Computed values

We ran r2SCAN, from the Fermi surface on V6Mo5Fe (Immm, no. 71) and found that its mean plasma frequency is 5.83 eV. We ran DFT (PBEsol) on Sr3Ni4In4 (I-43m, no. 217) and found that its density is 6.57 g/cm³, its energy above competing phases is 3 meV/atom and its states at Fermi level is 0.64 per eV per atom. When Cd5OS4 (I-4m2, no. 119) is calculated with DFT (r2SCAN), the lattice thermal conductivity along a at 300 K by the Boltzmann equation in r2SCAN is 6.94 W/(m K), the lattice thermal conductivity along b at 300 K by the Boltzmann equation in r2SCAN is 6.94 W/(m K), the lattice thermal conductivity along c at 300 K by the Boltzmann equation in r2SCAN is 4.38 W/(m K), the free path beyond which half of the heat is carried at 300 K by the Boltzmann equation in r2SCAN is 72.7 nm, the mean lattice thermal conductivity with one isotope of each element at 300 K by the Boltzmann equation in r2SCAN is 6.25 W/(m K) and the share of the heat-carrying phonons' scattering that is by four-phonon collisions at 300 K by the Boltzmann equation in r2SCAN is 28.4 %. We ran DFT (r2SCAN) on Ba3Sc2O7 (I4/mmm, no. 139) and found that its shear modulus is 46 GPa and its Young's modulus is 121 GPa. We ran r2SCAN+rVV10 on ZrSnTe4 (Cmc21, no. 36) and found that its bulk modulus is 26 GPa. When RbGa7 (R-3m, no. 166) is calculated with DFT (r2SCAN), the shear modulus is 22 GPa and the Young's modulus is 58 GPa. We ran G0W0 from r2SCAN, with spin-orbit coupling where it matters, averaged at 300 K, over all directions on Ca2BiH (P4/nmm) and found that its mean hole mass by G0W0 is 0.409 mₑ. We ran Boltzmann equation in r2SCAN, with Cs's mass set to 300 on CsVN2 (Fd-3m, no. 227) (temperature: 300, mass of: Cs, mass: 300.0) and found that its mean lattice thermal conductivity at 300 K by the Boltzmann equation in r2SCAN, with one element's mass changed is 8.35 W/(m K), its lattice thermal conductivity in its best direction at 300 K by the Boltzmann equation in r2SCAN, with one element's mass changed is 8.35 W/(m K), its lattice thermal conductivity in its worst direction at 300 K by the Boltzmann equation in r2SCAN, with one element's mass changed is 8.35 W/(m K), its ratio of the best direction's lattice thermal conductivity to the worst's at 300 K by the Boltzmann equation in r2SCAN, with one element's mass changed is 1.00, its mean lattice thermal conductivity with one isotope of each element at 300 K by the Boltzmann equation in r2SCAN, with one element's mass changed is 8.36 W/(m K) and its mean width of the phonons, as a share of their frequency, at 300 K by the Boltzmann equation in r2SCAN, with one element's mass changed is 2.30 %.